## tetragonal CuRbFCl2 (No. 140), bromine at the fluorine position, 1 in every 6 substituted
DFT (r2SCAN) results
DOS near E_F (about ±0.4 eV): 0.206 states/eV per atom

## Al3B2As5 (Imm2), (100) surface, 5.6 Å film
DFT (r2SCAN) results
E_surf: 0.89 J/m2

## PbTa2V2O11 (R-3m)
hybrid DFT (HSE06) results
cell volume per atom: 15.1 Å³ per atom

## (10-10)-oriented trigonal Ni3Co8Fe surface (No. 162), d_slab = 7.4 Å
hybrid DFT (HSE06) results
maximum site-projected spin moment: 3.189 μ_B

## (110)-oriented tetragonal Mo9W surface (No. 123), d_slab = 8.9 Å
DFT (r2SCAN) results
WF: 4.63 eV

## triclinic SnWTa2S8 (No. 1), selenium at the sulfur position (site 4 of 8), 1 in every 16 substituted
DFT-LDA results
DOS near E_F (about ±0.4 eV): 0.364 states/eV per atom

## tetragonal ZnZr4Mg (No. 123), titanium at the zirconium position (next to 4 Mg and 8 Zr), 1 in every 16 substituted
DFT (PBEsol) results
length of lattice vector a: 3.011 Å
unit-cell parameter c: 13.63 Å
doped-site bond distance d_avg, averaged over the 12 nearest neighbours: 3.124 Å
ΔV/V (per-atom volumes): -1.029 %

## monoclinic Ag2CuFr3Sb2 (No. 12)
PET-MAD-S 1.6 (machine-learned potential) results
G_H: 5.61 GPa
modulus of elasticity (Hill average): 15.30 GPa
ω_max(Γ) of the simulation cell: 227.0 cm-1
Poisson's ratio (Voigt–Reuss–Hill average): 0.364
polycrystalline P-wave velocity: 2.004 km/s
isotropic aggregate V_S: 0.928 km/s

## monoclinic Ni4PdFe (No. 12)
MACE-MPA-0 (machine-learned potential) results
formation enthalpy: -0.03 eV atom⁻¹

## tetragonal MoTiN (No. 129)
DFT (r2SCAN) results
length of lattice vector a: 3.055 Å
unit-cell parameter c: 7.585 Å
mass per unit volume: 7.405 g/cc
avg. NN distance r_NN: 2.068 Å
Ti–neighbour distance averaged over the 5 closest atoms: 2.140 Å

## YZr5N6 (C2/m)
DFT (PBEsol) results
cell volume per atom: 12.1 Å³ per atom

## (100)-oriented tetragonal Cu3CoTi4 surface (No. 107), d_slab = 10.7 Å
PET-OMat-S (machine-learned potential) results
E_surf: 1.75 J/m2

## SrPdZnGa2 (I-4m2), neutral Sr vacancy, 25-atom cell
vdW-DF2 results
DOS near E_F (about ±0.4 eV): 0.462 states/eV per atom

## tetragonal Al2In2AsSb3 (No. 115), neutral antimony antisite on the indium site, simulation box of 32 atoms
DFT (PBEsol) results
remark: doubtful
total magnetization of the cell: 0.208 μ_B
maximum site-projected spin moment: 0.020 μ_B

## orthorhombic Co4ZrHf2Si4 (No. 71), neutral silicon antisite on the cobalt site, relative to the pure elements, supercell of 33 atoms
DFT (PBEsol) results
E_form: 0.47 eV

## tetragonal AlV3 (No. 123)
DFT (PBEsol) results
DOS near E_F (about ±0.4 eV): 0.864 states/eV per atom

## orthorhombic Au4Ba3 (No. 71)
DFT-LDA results
DOS near E_F (about ±0.2 eV): 0.559 states/eV per atom

## Ti2FeIr (Fm-3m), Ni substituting for Fe, 1 in 8
DFT (PBEsol) results
remark: doubtful: the cells may be in different spin or electronic states, so their differences needn't come from the stated change
spin polarization ratio near the Fermi energy: 25.44 %
total magnetization of the cell: 4.98 μ_B

## (110)-oriented tetragonal Y2Mg3 surface (No. 123), d_slab = 7.9 Å
DFT (PBEsol) results
DOS near E_F (about ±0.2 eV): 1.081 states/eV per atom

## monoclinic Al2Ga2In3Sb7 (No. 8), neutral vacancy on the indium sublattice (site 2 of 3), simulation box of 42 atoms
PBEsol+D3 results
remark: doubtful: the moment doesn't fit the electron count, so bands are partly filled on this k-mesh
total magnetization of the cell: 0.714 μ_B
maximum site-projected spin moment: 0.203 μ_B

## monoclinic CaSrBa2Te4 (No. 10), antimony at the tellurium position (next to 3 Ba, 2 Ca and 1 Sr), 1 in every 16 substituted
DFT (r2SCAN) results
remark: doubtful
maximum site-projected spin moment: 0.521 μ_B

## orthorhombic Pb8S7Se (No. 65), neutral lead interstitial, simulation box of 32 atoms
hybrid DFT (HSE06) results
theoretical gap between the highest occupied and lowest unoccupied levels: 0.082 eV

## Cu3Si (P63/mmc), (0001) surface, 4.1 Å film
BEEF-vdW results
remark: doubtful
DOS near E_F (about ±0.2 eV): 0.413 states/eV per atom

## (110)-oriented tetragonal Cu7Ag3 surface (No. 123), d_slab = 6.0 Å
r2SCAN+rVV10 results
WF: 4.65 eV

## (010)-oriented monoclinic SnGeBi2Se5 surface (No. 8), d_slab = 8.7 Å
hybrid DFT (HSE06) results
theoretical energy gap: 0.77 eV

## MnCs2Br6, film, in (111) orientation,, approximately 12 Å thick, indexed in the unit cell of the ordered structure
DFT (r2SCAN) results
maximum site-projected spin moment: 3.258 μ_B

## (11-20)-oriented trigonal WTiP2 surface (No. 164), d_slab = 11.2 Å
DFT (r2SCAN) results
WF: 4.42 eV

## triclinic Ga2In2SrBa3O10 (No. 1)
MACE-MPA-0 (machine-learned potential) results
formation enthalpy: -2.35 eV atom⁻¹

## (0001)-oriented hexagonal Ni3Pt3Mo surface (No. 176), d_slab = 8.6 Å
vdW-DF2 results
WF: 5.60 eV

## tetragonal Co2DySi2 (No. 139), neutral silicon antisite on the cobalt site, relative to the pure elements, supercell of 25 atoms
DFT (PBEsol) results
E_form: 1.12 eV

## Ba6NO3F2 (C2/m), (010) surface, 17.6 Å film
r2SCAN+D3(BJ)-ATM results
WF: 2.34 eV

## cubic SrB6 (No. 221), potassium at the strontium position, 1 in every 8 substituted
DFT (r2SCAN) results
length of lattice vector a: 4.193 Å
doped-site bond distance d_avg, averaged over the 24 nearest neighbours: 3.086 Å
ΔV/V (per-atom volumes): 0.160 %